DFT results

clean RuAl(110), C atom (bonded to 3 H and Al, and to Ru of the surface) of intact adsorbed AlMe2(OiPr), coverage 1.00 × 10¹⁴ cm⁻² by r²SCAN ΔSCF on r²SCAN+rVV10 geometries (remark: not checked against measurements; at best metastable, as a reacted form is lower) => core-level C 1s binding-energy shift (relative to C bonded to 3 H and Al in gaseous AlMe2(OiPr), 1.95 Å from its heavy neighbour, after adding the adsorbate-free surface's work function) -1.22 eV, initial-state part of the C 1s shift (relative to C bonded to 3 H and Al in gaseous AlMe2(OiPr), 1.95 Å from its heavy neighbour, after adding the adsorbate-free surface's work function) 1.66 eV, final-state (screening) part of the C 1s shift (relative to C bonded to 3 H and Al in gaseous AlMe2(OiPr), 1.95 Å from its heavy neighbour, after adding the adsorbate-free surface's work function) -2.88 eV
Ir(111)-(2×2) with 0.25 ML of O in fcc sites, C atom (in C4H12NSi; bonded to 3 H and Si; one of 2 alike) of reacted SiMe3(NMe2) (split into C4H12NSi (on Ir and O) and CH3 (on O)), coverage 0.98 × 10¹⁴ cm⁻² by r²SCAN ΔSCF on r²SCAN+rVV10 geometries (remark: not checked against measurements; other products may be lower; the hole is probably overscreened in this small cell) => core-level C 1s binding-energy shift (relative to C bonded to 3 H and Si in gaseous SiMe3(NMe2), after adding the adsorbate-free surface's work function) 0.22 eV
Ru(0001) surface with a 1/4 ML p(2×2) oxygen adlayer in hcp hollow sites, C atom (in C8H20N2Si; bonded to 3 C and N; C-C 1.52 to 1.53 Å, C-N 1.52 Å) of reacted SiH2(NHtBu)2 (split into C8H20N2Si (on O and Ru) and 2 × H (on Ru)), coverage 0.57 × 10¹⁴ cm⁻² by r²SCAN ΔSCF on r²SCAN+rVV10 geometries (remark: not checked against measurements; other products may be lower) => core-level C 1s binding-energy shift (relative to C bonded to N and 3 C in gaseous SiH2(NHtBu)2, after adding the adsorbate-free surface's work function) -0.29 eV, initial-state part of the C 1s shift (relative to C bonded to N and 3 C in gaseous SiH2(NHtBu)2, after adding the adsorbate-free surface's work function) 1.66 eV, final-state (screening) part of the C 1s shift (relative to C bonded to N and 3 C in gaseous SiH2(NHtBu)2, after adding the adsorbate-free surface's work function) -1.95 eV
non-crystalline InGaZnO₄ carrying 6.9 OH per nm² of surface, C atom (in C4H13N2OSn; bonded to 3 H and N; C-N 1.46 Å; one of 2 alike) of the adsorbed product of the step O-Sn(NMe2)3* + H2O → O-Sn(NMe2)2(OH)* + HNMe2 (earlier: Sn(NMe2)4 binds at O-H and loses NMe2 as HNMe2), coverage 0.86 × 10¹⁴ cm⁻² by r²SCAN ΔSCF on r²SCAN+rVV10 geometries (remark: not checked against measurements; one small patch, and a learned potential made the glass; the surface is metastable, as it has a lower form; the product may have lower forms) => C 1s binding energy shift with respect to C bound to 3 H and one N in gas-phase TDMASn -1.33 eV, initial-state contribution to the C 1s core-level shift relative to C bonded to 3 H and N in gas-phase Sn(NMe2)4 -0.55 eV, final-state component of the C 1s XPS shift relative to C with 3 H and N neighbors in gaseous tetrakis(dimethylamido)tin -0.78 eV
pristine (0001) facet of β-phase Si₃N₄, C atom (in C5HF6O2; bonded to H and 2 C, and to Si of the surface) of reacted hexafluoroacetylacetone (enol) (split into C5HF6O2 (on N and Si) and H (on N)), coverage 0.67 × 10¹⁴ cm⁻² by r²SCAN ΔSCF on r²SCAN+rVV10 geometries (remark: not checked against measurements; the surface is metastable, as it has a lower form; other products may be lower) => C 1s CLS (ref. C bonded to H and 2 C in Hhfac gas) -1.61 eV, initial-state part of the C 1s shift (relative to C bonded to H and 2 C in gaseous Hhfac) 0.05 eV, final-state (screening) part of the C 1s shift (relative to C bonded to H and 2 C in gaseous Hhfac) -1.66 eV
fluorinated monoclinic HfO2(001), with 7.6 bridging F per nm², C atom (bonded to H and 2 O) of intact adsorbed HCOOH, coverage 0.95 per nm² by PBEsol ΔSCF on r²SCAN+rVV10 geometries (remark: not checked against measurements; one of several forms of this termination; the surface is metastable, as it has a lower form; less sure, as electrons probably drifted into a level that the hole pulls down) => C 1s core-level binding energy shift ΔEB referenced to C coordinated by H and 2 O in the free HCOOH molecule -0.55 eV
dehydrated amorphous SiO₂ with strained, exposed Si sites and 1.4 free OH/nm², C atom (bonded to 2 H and 2 C; one of 2 alike) of intact adsorbed BuNH2, coverage 0.69 × 10¹⁴ cm⁻² by r²SCAN ΔSCF on r²SCAN+rVV10 geometries (remark: not checked against measurements; one small patch, and a learned potential made the glass; the surface is metastable, as it has a lower form) => core-level C 1s binding-energy shift (relative to C bonded to 2 H and 2 C in gaseous BuNH2, a mean over 2 such atoms) 0.36 eV, initial-state part of the C 1s shift (relative to C bonded to 2 H and 2 C in gaseous BuNH2, a mean over 2 such atoms) 1.01 eV, final-state (screening) part of the C 1s shift (relative to C bonded to 2 H and 2 C in gaseous BuNH2, a mean over 2 such atoms) -0.65 eV
hydroxylated w-ZnO(101̄0), 3.0 OH_t + 3.0 OH_b + 3.0 H₂O per nm², C atom (in C5HF6O2; bonded to O and 2 C; one of 2 alike) of reacted hexafluoroacetylacetone (enol) (split into C5HF6O2 (on Zn) and H (on O)), coverage 0.75 × 10¹⁴ cm⁻² by HSE06 ΔSCF on r²SCAN+rVV10 geometries (remark: not checked against measurements; other products may be lower; less sure, as electrons probably drifted into a level that the hole pulls down) => core-level C 1s binding-energy shift (relative to C bonded to O and 2 C in gaseous Hhfac, a mean over 2 such atoms) -2.08 eV
4H-SiC with SiO₂ films on its polar faces, C atom (bonded to 1 C at 1.58 Å and 3 Si at 1.91 to 1.95 Å; 1.7 Å from the defect's centre; 3.2 Å into the 4H-SiC from the interface at the C face (000-1) of 4H-SiC) at a Si vacancy (charge +1; spin moment 1 μB; 3.8 Å into the 4H-SiC from the interface at the C face (000-1) of 4H-SiC) in a stack by HSE06 ΔSCF (remark: atoms' shifts narrowly missed their lab check; one small model of the interface; the mean of any spin-split line; atoms move off their sites) => defect-induced shift in the C 1s binding energy of the same atom 1.12 eV
clean c-TaN(100) with a distorted structure, C atom (in C12H30N4W; bonded to N and 3 C; one of 2 alike) of reacted W(NtBu)2(NMe2)2 (split into C10H24N3W (on N and Ta) and C2H6N (on Ta)), coverage 0.65 × 10¹⁴ cm⁻² by RPBE ΔSCF on r²SCAN+rVV10 geometries (remark: not checked against measurements; the thin slab distorts; the surface is metastable, as it has a lower form; the slab is probably too thin, so it may be 0.4 eV off; other products may be lower; the hole is probably overscreened in this small cell) => core-level C 1s binding-energy shift (relative to C bonded to N and 3 C in gaseous W(NtBu)2(NMe2)2, after adding the adsorbate-free surface's work function) -1.09 eV
bare monoclinic ZrO2(-111), C atom (bonded to 2 C and F, and to Zr of the surface) of intact adsorbed hexafluorobutadiene, coverage 0.75 per nm² by HSE06 ΔSCF on r²SCAN+rVV10 geometries (remark: not checked against measurements; at best metastable, as a reacted form is lower) => C 1s XPS binding-energy shift vs. the C with 2 C and F neighbors in gas-phase C₄F₆ -3.08 eV
clean CoSi₂(111) with the surface stacking sequence Si/Co/Si, C atom (bonded to 2 H, N and C) of intact adsorbed HNEtMe, coverage 0.91 × 10¹⁴ cm⁻² by RPBE ΔSCF on r²SCAN+rVV10 geometries (remark: not checked against measurements) => core-level C 1s binding-energy shift (relative to C bonded to 2 H, N and C in gaseous HNEtMe, after adding the adsorbate-free surface's work function) -0.14 eV
uncovered (111) face of aluminum, C atom (in C12H10Co2O6; bonded to 2 C and 2 Co) of reacted dicobalt hexacarbonyl tert-butylacetylene (rearranged), coverage 0.91 × 10¹⁴ cm⁻² by RPBE ΔSCF on r²SCAN+rVV10 geometries (remark: not checked against measurements; other products may be lower; a charge-transfer final state, so the main line may lie higher) => core-level C 1s binding-energy shift (relative to C bonded to 2 C and 2 Co in gaseous CCTBA, after adding the adsorbate-free surface's work function) -2.16 eV
OH/H-terminated Ge(100)-(2×1) (one of each per dimer, all OH on the same side of the dimer row), C atom (in C2H5Zn; bonded to 2 H, C and Zn) of reacted ZnEt2 (split into C2H6OZn (with OH from the slab, on O) and C2H5 (on Ge)), coverage 0.78 × 10¹⁴ cm⁻² by PBEsol ΔSCF on r²SCAN+rVV10 geometries (remark: not checked against measurements; other products may be lower) => core-level C 1s binding-energy shift relative to C bonded to 2 H, C and Zn in gaseous ZnEt2 -1.12 eV
ordered Hf₀.₅Zr₀.₅O₂ in No. 7, C-Ga pair (C_{O}–Ga_{Hf}), polar orthorhombic phase, Hf and Zr in alternate (001) planes, charge -3, on the O site with 2 Hf at 2.12 to 2.24 Å and 2 Zr at 2.15 to 2.26 Å, atom: C with 1 Ga at 1.94 Å, 2 Zr at 2.15 to 2.19 Å and 1 Hf at 2.18 Å, part of the defect by PBEsol ΔSCF on r²SCAN geometries (remark: such values missed their lab check) => ΔEB(C 1s) relative to C_O (q = -2) 0.24 eV
H-terminated Si(111) (one H per top-layer Si atom), C atom (in C5H3F6O2; bonded to 3 F and C; one of 2 alike) of reacted hexafluoroacetylacetone (enol) (turned into C5H3F6O2 (with H from the slab, on Si)), coverage 0.87 × 10¹⁴ cm⁻² by HSE06 ΔSCF on r²SCAN+rVV10 geometries (remark: not checked against measurements; other products may be lower; less sure, as electrons probably drifted into a level that the hole pulls down) => core-level shift of C 1s with respect to the C bonded to 3 F and C in gaseous hexafluoroacetylacetone, averaged over 2 such atoms -1.91 eV
buckled-dimer Si₀.₅Ge₀.₅(100)p(2×2) surface without adsorbates, C atom (in CH3; bonded to 3 H, and to Si of the surface) of reacted AlMe2(OiPr) (split into C4H10AlO (on Ge and Si) and CH3 (on Si)), coverage 0.82 × 10¹⁴ cm⁻² by PBEsol ΔSCF on r²SCAN+rVV10 geometries (remark: not checked against measurements; one random arrangement of the alloy; other products may be lower) => C 1s XPS chemical shift vs. gas-phase DMAI (its C bonded to 3 H and Al) -0.75 eV
uncovered (110) face of molybdenum, C atom (bonded to 3 H and O; one of 3 alike) of intact adsorbed SiPh(OMe)3, coverage 0.65 × 10¹⁴ cm⁻² by RPBE ΔSCF on r²SCAN+rVV10 geometries (remark: not checked against measurements) => core-level C 1s binding-energy shift (relative to C bonded to 3 H and O in gaseous SiPh(OMe)3, after adding the adsorbate-free surface's work function) -0.95 eV
clean AlN(101̄0), C atom (in C2H5Zn; bonded to 2 H, C and Zn) of the adsorbed product of the step ZnEt2 → ZnEt* + Et*, coverage 1.08 × 10¹⁴ cm⁻² by HSE06 ΔSCF on r²SCAN+rVV10 geometries (remark: not checked against measurements; the product may have lower forms) => core-level C 1s binding-energy shift relative to C bonded to 2 H, C and Zn in gaseous ZnEt2 -0.28 eV
uncovered (110) face of tungsten, C atom (bonded to H and 2 C, and to 2 W of the surface; one of 3 alike) of intact adsorbed HfCp(NMe2)3, coverage 0.88 × 10¹⁴ cm⁻² by PBEsol ΔSCF on r²SCAN+rVV10 geometries (remark: not checked against measurements; partly dissociated, with a bond stretched by over 18%) => core-level C 1s binding-energy shift (relative to C bonded to H, 2 C and Hf in gaseous HfCp(NMe2)3, after adding the adsorbate-free surface's work function) -0.72 eV
4H-SiC in P63mc, Al on Si's site next to Si on C's site, 4H polytype, charge +1, on the Si site with 4 C at 1.88 to 1.89 Å and the C site with 4 Si at 1.89 Å, atom: C with 3 Si at 1.86 to 1.92 Å and 1 Al at 1.92 Å, 1.9 Å from the defect by PBEsol ΔSCF on r²SCAN geometries (remark: such values missed their lab check) => C 1s binding energy shift with respect to the corresponding site in the pristine bulk 0.06 eV, ΔEB(C 1s) relative to the perfect-crystal C site average 0.03 eV
C in Fd-3m, Cd on C's site, charge -2, atom: C with 3 C at 1.48 Å and 1 Cd at 1.92 Å, 1.9 Å from the defect by r²SCAN ΔSCF (remark: such values missed their lab check; one k-point can split like atoms by about 0.3 eV) => C 1s core-level shift relative to the perfect crystal -4.34 eV, C 1s BE shift due to initial-state effects, relative to the perfect lattice -4.23 eV, core-hole screening component of the carbon 1s XPS chemical shift vs. the defect-free crystal -0.11 eV
bare Pd(111), C atom (in C6H5CoO; bonded to O and Co, and to Pd of the surface) of the adsorbed product of the step CoCp(CO)2 → Co(C5H5)(CO)* + CO*, coverage 0.95 per nm² by r²SCAN ΔSCF on r²SCAN+rVV10 geometries (remark: not checked against measurements; may be in another magnetic state; the product may have lower forms) => C 1s CLS (ref. C bonded to O and Co in gaseous Co(C5H5)(CO)2, work function of the adsorbate-free surface added) -1.91 eV, initial-state part of the C 1s shift (relative to C bonded to O and Co in gaseous CoCp(CO)2, after adding the adsorbate-free surface's work function) 0.95 eV, final-state (screening) part of the C 1s shift (relative to C bonded to O and Co in gaseous CoCp(CO)2, after adding the adsorbate-free surface's work function) -2.86 eV
bare rutile SnO2(110), C atom (in C5HF6O2; bonded to H and 2 C) of reacted hexafluoroacetylacetone (enol) (split into C5HF6O2 (on Sn) and H (on O)), coverage 0.78 per nm² by PBEsol ΔSCF on r²SCAN+rVV10 geometries (remark: not checked against measurements; other products may be lower) => C 1s CLS (ref. C bonded to H and 2 C in Hhfac gas) -1.22 eV